DFT results

- TmAu₃ [No. 59]: DFT-r2SCAN bulk modulus 123 GPa